DFT results

With MACE-MPA-0 (machine-learned potential), we obtain for PtPb$_{4}$ (#68) a lowest optical phonon at the zone centre (negative if imaginary) of 29.68 cm⁻¹.
With SevenNet-0+D3(BJ) (machine-learned potential), we obtain for ordered MgCl$_{0.5}$Br$_{1.5}$ (#10) a lowest optical phonon at the zone centre (negative if imaginary) of 43.54 cm⁻¹.
Calculations on SrHfSbBi (#160) with PET-MAD-S 1.6 (machine-learned potential) yield a lowest optical phonon at the zone centre (negative if imaginary) of 89.69 cm⁻¹.
Calculations on MgCdZnO3 (P3m1) with GGA-PBE yield a lowest optical phonon at the zone centre (negative if imaginary) of 96.17 cm⁻¹.
With PET-MAD-S 1.6 (machine-learned potential), we obtain for In$_{2}$GaSb$_{3}$ (#44) a lowest optical phonon at the zone centre (negative if imaginary) of 47.84 cm⁻¹.
With PET-OMAD-S (machine-learned potential), we obtain for SnGeSi$_{4}$ (#44) a lowest optical phonon at the zone centre (negative if imaginary) of 70.29 cm⁻¹.
With GGA-PBEsol, we obtain for Nb$_{4}$CN (#11) a lowest optical phonon at the zone centre (negative if imaginary) of 115.8 cm⁻¹.
With GGA-PBEsol, we obtain for Fe2AsI (P-6m2) a lowest optical phonon at the zone centre (negative if imaginary) of 90.05 cm⁻¹.